Computed values

TbZn$_2$Ga in Fm$\bar{3}$m, #225 by MACE-MPA-0 (machine-learned potential) → formation energy -0.30 eV/atom
W3NbS4Te4 in P3m1 by PBE+D3(BJ) → formation energy -0.53 eV/atom
TiCrC in P3m1, #156 by SevenNet-0 (machine-learned potential) → formation energy -0.45 eV/atom
TiTa in Pm-3m by PET-OMAD-S (machine-learned potential) → formation energy 0.09 eV/atom
YSc$_2$Ga$_2$N$_5$ in I4mm, #107 by GGA-PBEsol → formation energy -1.17 eV/atom
BaSrHfTiO$_6$ in P4/nmm, #129 by SevenNet-l3i5 (machine-learned potential) → formation energy -3.23 eV/atom
CaMgAsI in Pmm2, #25 by r²SCAN → formation energy -1.09 eV/atom
CuBiC$_2$O$_6$ in R$\bar{3}$, #148 by SevenNet-0 (machine-learned potential) → formation energy -1.20 eV/atom
AgGaSeTe in P3m1, #156 by PBE+D3(BJ) → formation energy 0.02 eV/atom
Sn$_2$Pb$_3$Si$_3$ in Cm, #8 by r²SCAN → formation energy 0.32 eV/atom
Cd$_4$CBr$_4$ in I4/mmm, #139 by SevenNet-l3i5 (machine-learned potential) → formation energy -0.16 eV/atom
SnGePbSiO$_8$ in Imm2, #44 by GGA-PBE (remark: doubtful: it includes the strain energy of another functional's geometry) → formation energy -1.42 eV/atom
Li$_4$CrMn$_3$O$_8$ in P$\bar{1}$, #2 by PBE+U → formation energy -2.22 eV/atom
Fe6PtAg in P4/mmm by optB88-vdW (remark: doubtful: it includes the strain energy of another functional's geometry) → formation energy 0.16 eV/atom
LiNbSe$_3$ in C2/c, #15 by PET-MAD-S 1.6 (machine-learned potential) → formation energy -0.90 eV/atom
Pb$_2$SnTiO$_6$ in Fm$\bar{3}$m, #225 by MACE-MPA-0 (machine-learned potential) → formation energy -1.98 eV/atom
CdHgAsF in P$\bar{6}$m2, #187 by PBE+D3(BJ) → formation energy -0.62 eV/atom
LaRu$_2$As$_2$ in I4/mmm, #139 by r²SCAN (remark: doubtful: it includes the strain energy of another functional's geometry) → formation energy -0.87 eV/atom
α-quartz SiO2 in P3221 by GGA-PBE → formation energy -2.65 eV/atom [lab value: formation enthalpy = -910.9 kJ/mol (low quartz (α-quartz), 298 K)]
IrCoSi$_2$ in P2$_1$, #4 by LDA (remark: doubtful: it includes the strain energy of another functional's geometry) → formation energy -0.65 eV/atom
CuZn$_2$O$_3$ in P3m1, #156, P3m1 order with 33% unlike pairs by SevenNet-0 (machine-learned potential) → formation energy -1.11 eV/atom
Ba2TiSnO6 in P4mm by GGA-PBE → formation energy -2.59 eV/atom
bilayer calcium ruthenate in I4/mmm, #139 by r²SCAN (remark: doubtful: it includes the strain energy of another functional's geometry) → formation energy -2.20 eV/atom
Zr3P2S3 in P-62m by GGA-PBEsol → formation energy -1.25 eV/atom